Calculated properties

compound; symmetry; theory; result
Nb₅Al₂Sb; I4/mcm, No. 140; r2SCAN meta-GGA; "quadrupole coupling size (Sb) 99.4 MHz; highest NQR line (Sb) 29.8 MHz"
SrPd2Al; R-3m; r2SCAN meta-GGA; "quadrupole coupling size (Pd) 107 MHz; highest NQR line (Pd) 32.0 MHz; field gradient Vzz (Al) 3.33 ×10²¹ V/m²; field gradient's asymmetry (Al) 0.00; quadrupole coupling size (Al) 11.8 MHz; highest NQR line (Al) 3.54 MHz"
Pb₃GeBr₆Cl₂; C2/m, No. 12; r2SCAN+rVV10; "quadrupole coupling size (Cl) 14.3 MHz; highest NQR line (Cl) 7.80 MHz"
LaNi₂PtB; Imma, No. 74; r2SCAN meta-GGA; "quadrupole coupling size (Ni) 14.9 MHz; highest NQR line (Ni) 8.33 MHz; field gradient Vzz (B) -0.63 ×10²¹ V/m²; field gradient's asymmetry (B) 0.84; quadrupole coupling size (B) 0.614 MHz; highest NQR line (B) 0.341 MHz"
Ta6GaAl; R-3; r2SCAN meta-GGA; "quadrupole coupling size (Ga) 3.17 MHz; highest NQR line (Ga) 1.59 MHz; field gradient Vzz (Al) 0.56 ×10²¹ V/m²; field gradient's asymmetry (Al) 0.00; quadrupole coupling size (Al) 1.98 MHz; highest NQR line (Al) 0.595 MHz"
LiNiPaSe₃; P2₁/m, No. 11; r2SCAN meta-GGA; "quadrupole coupling size (Ni) 17.4 MHz; highest NQR line (Ni) 8.70 MHz"
RbK₄CuAs₂; P6₃/mmc, No. 194; r2SCAN+rVV10; "quadrupole coupling size (Cu) 50.4 MHz; highest NQR line (Cu) 25.2 MHz; field gradient Vzz (As) 0.51 ×10²¹ V/m²; field gradient's asymmetry (As) 0.00; quadrupole coupling size (As) 3.82 MHz; highest NQR line (As) 1.91 MHz"
(NO₂)ClO₄; C2/c, No. 15; r2SCAN+rVV10; "quadrupole coupling size (Cl) 1.56 MHz; highest NQR line (Cl) 0.807 MHz"
1T-ZrS2; P-3m1; r2SCAN+rVV10; "quadrupole coupling size (S) 0.149 MHz; highest NQR line (S) 0.075 MHz"
ZrTiCoPd; P4mm, No. 99; r2SCAN meta-GGA; "quadrupole coupling size (Ti) 9.91 MHz; highest NQR line (Ti) 2.12 MHz; field gradient Vzz (Co) -2.85 ×10²¹ V/m²; field gradient's asymmetry (Co) 0.00; quadrupole coupling size (Co) 28.9 MHz; highest NQR line (Co) 6.20 MHz"
MoPt₉In₂; P4/mmm, No. 123; r2SCAN meta-GGA; "quadrupole coupling size (In) 23.6 MHz; highest NQR line (In) 3.93 MHz"
ordered Ba₀.₅Sr₀.₅NpO₃; Cmmm, No. 65; r2SCAN+U; "quadrupole coupling size (Sr) 67.5 MHz; highest NQR line (Sr) 10.6 MHz"
Sc₁₀Ge₃Bi₃; P-62m, No. 189; r2SCAN meta-GGA; "quadrupole coupling size (Bi) 263 MHz; highest NQR line (Bi) 43.8 MHz"
SrNiReO₆; C2, No. 5; r2SCAN+U; "quadrupole coupling size (Ni) 8.04 MHz; highest NQR line (Ni) 4.11 MHz; field gradient Vzz (Re) -14.1 ×10²¹ V/m²; field gradient's asymmetry (Re) 0.23; quadrupole coupling size (Re) 660 MHz; highest NQR line (Re) 196 MHz"
Y4GaSbTe2; P2/m; r2SCAN+rVV10; "quadrupole coupling size (Sb) 27.1 MHz; highest NQR line (Sb) 8.13 MHz"
NiIrGa2; P4/mmm; r2SCAN meta-GGA; "quadrupole coupling size (Ga) 5.18 MHz; highest NQR line (Ga) 2.59 MHz"